compound, system, method, remark, result
low-cristobalite SiO2(101) carrying 4.9 single silanol (≡Si–OH) sites per nm², "etch step (*O)3SiH + HF(g) + H2O(g) → (*O)2SiHF + *OH + H2O(g) (HF breaking the Si-O back bond, with H2O as the proton's relay), 1.63 nm² slab model", HSE06-D3(BJ)//r2SCAN+rVV10 with a ωB97M-V cluster correction, r2SCAN+rVV10 missed its lab check on barriers; a better way to the gas may need less, "overall barrier (largest rise from any state to a later one, desorption included) 1.29 eV"
carbon in-diffusion at Rh(100), "C coverage 1.7 × 10¹⁴ cm⁻², on-surface → subsurface (to 2.15 Å depth), lowest-energy site for each", RPBE on rescaled rev-vdW-DF2 geometries, -, overall barrier (without zero-point energy) 1.82 eV